DFT results

compound	space group	theory	formation energy from the elements [eV/atom]
Ta5V2C7	R-3m	DFT-PBEsol	-0.61